Computed values

formula, symmetry, case, functional, remark, result
C, Fd-3m, "Ga on C's site, charge -1, no free-carrier scattering, 1e20 defects/cm³", PBEsol (partly with r2SCAN force constants) + T-matrix and Boltzmann transport, the same calculation in r2SCAN missed its lab check on dopants that give free carriers, mean phonon-defect scattering rate from the mass change alone (4 THz) 1.4 ns⁻¹; mean phonon-defect scattering rate from the mass change alone (6 THz) 13 ns⁻¹; mean phonon-defect scattering rate from the mass change alone (8 THz) 120 ns⁻¹; mean phonon-defect scattering rate from the mass change alone (12 THz) 220 ns⁻¹; mean phonon-defect scattering rate from the mass change alone (16 THz) 73 ns⁻¹; mean phonon-defect scattering rate from the mass change alone (24 THz) 78 ns⁻¹
4H-SiC, P63mc, "Ta on C's site, 4H polytype, quasi-cubic (k) C site, charge +1, Ta relaxed off the site, no free-carrier scattering, 1e20 defects/cm³", r2SCAN + T-matrix and Boltzmann transport, this method missed its lab check on dopants that give free carriers, mean phonon-defect scattering rate from the mass change alone (2 THz) 4.1 ns⁻¹; mean phonon-defect scattering rate from the mass change alone (3 THz) 49 ns⁻¹; mean phonon-defect scattering rate from the mass change alone (4 THz) 670 ns⁻¹; mean phonon-defect scattering rate from the mass change alone (6 THz) 150 ns⁻¹; mean phonon-defect scattering rate from the mass change alone (8 THz) 64 ns⁻¹; mean phonon-defect scattering rate from the mass change alone (12 THz) 80 ns⁻¹
wurtzite gallium nitride, -, "Mo_Ga, 1 × 10^20 defects per cm^3, each with charge +1 and 2 unpaired electrons, no phonon scattering by free carriers", r2SCAN + T-matrix and Boltzmann transport, this method missed its lab check on dopants that give free carriers; leaves out scattering by the defect's spin or reorientation, mean phonon-defect scattering rate from the mass change alone (1 THz) 0.0066 ns⁻¹; mean phonon-defect scattering rate from the mass change alone (1.5 THz) 0.036 ns⁻¹; mean phonon-defect scattering rate from the mass change alone (2 THz) 0.13 ns⁻¹; mean phonon-defect scattering rate from the mass change alone (3 THz) 1.0 ns⁻¹; mean phonon-defect scattering rate from the mass change alone (4 THz) 8.1 ns⁻¹; mean phonon-defect scattering rate from the mass change alone (6 THz) 11 ns⁻¹
monoclinic gallium(III) oxide, -, "Be_Ga, 1 × 10²⁰ defects per cm³ on tetrahedral gallium sites, each of charge -1, excluding scattering by free electrons and holes", HSE06 (partly with r2SCAN force constants) + T-matrix and Boltzmann transport, the same calculation in r2SCAN missed its lab check on dopants that give free carriers; the change in the bonds probably reaches beyond the atoms calculated, mean phonon-defect scattering rate from the mass change alone (1.5 THz) 0.27 ns⁻¹; mean phonon-defect scattering rate from the mass change alone (2 THz) 0.95 ns⁻¹; mean phonon-defect scattering rate from the mass change alone (3 THz) 3.7 ns⁻¹; mean phonon-defect scattering rate from the mass change alone (4 THz) 15 ns⁻¹; mean phonon-defect scattering rate from the mass change alone (6 THz) 50 ns⁻¹
indium gallium zinc oxide (ZnInGaO4), "R3m, #160", "P_Ga, ordered host, 1×10²⁰ defects per cm³ in charge state +2, excluding free-carrier scattering", HSE06 (partly with r2SCAN force constants) + T-matrix and Boltzmann transport, "the same calculation in r2SCAN missed its lab check on dopants that give free carriers; the real, disordered material conducts heat much less well", mean phonon-defect scattering rate from the mass change alone (0.5 THz) 0.0016 ns⁻¹; mean phonon-defect scattering rate from the mass change alone (1 THz) 0.025 ns⁻¹; mean phonon-defect scattering rate from the mass change alone (1.5 THz) 0.12 ns⁻¹; mean phonon-defect scattering rate from the mass change alone (2 THz) 0.35 ns⁻¹; mean phonon-defect scattering rate from the mass change alone (3 THz) 0.54 ns⁻¹; mean phonon-defect scattering rate from the mass change alone (4 THz) 2.5 ns⁻¹
zinc-blende AlAs, F-43m, "P on As's site, neutral, 1e20 defects/cm³", r2SCAN + T-matrix and Boltzmann transport, this method missed its lab check, mean phonon-defect scattering rate from the mass change alone (0.5 THz) 0.0053 ns⁻¹; mean phonon-defect scattering rate from the mass change alone (1 THz) 0.088 ns⁻¹; mean phonon-defect scattering rate from the mass change alone (1.5 THz) 0.48 ns⁻¹; mean phonon-defect scattering rate from the mass change alone (2 THz) 1.7 ns⁻¹; mean phonon-defect scattering rate from the mass change alone (3 THz) 14 ns⁻¹; mean phonon-defect scattering rate from the mass change alone (4 THz) 40 ns⁻¹
α-aluminum oxide, -, "P_Al, neutral, defect concentration 1 × 10²⁰ cm⁻³", HSE06 (partly with r2SCAN force constants) + T-matrix and Boltzmann transport, the same calculation in r2SCAN missed its lab check, mean phonon-defect scattering rate from the mass change alone (2 THz) 0.0016 ns⁻¹; mean phonon-defect scattering rate from the mass change alone (3 THz) 0.0091 ns⁻¹; mean phonon-defect scattering rate from the mass change alone (4 THz) 0.033 ns⁻¹; mean phonon-defect scattering rate from the mass change alone (6 THz) 0.30 ns⁻¹; mean phonon-defect scattering rate from the mass change alone (8 THz) 1.8 ns⁻¹; mean phonon-defect scattering rate from the mass change alone (12 THz) 2.4 ns⁻¹
wurtzite aluminum nitride, "P63mc, #186", "Br_N, defect charge +2, concentration 1e20 cm⁻³, carrier-phonon scattering not included", PBEsol (partly with r2SCAN force constants) + T-matrix and Boltzmann transport, the same calculation in r2SCAN missed its lab check on dopants that give free carriers, mean phonon-defect scattering rate from the mass change alone (2 THz) 0.99 ns⁻¹; mean phonon-defect scattering rate from the mass change alone (3 THz) 7.2 ns⁻¹; mean phonon-defect scattering rate from the mass change alone (4 THz) 42 ns⁻¹; mean phonon-defect scattering rate from the mass change alone (6 THz) 160 ns⁻¹; mean phonon-defect scattering rate from the mass change alone (8 THz) 61 ns⁻¹; mean phonon-defect scattering rate from the mass change alone (12 THz) 100 ns⁻¹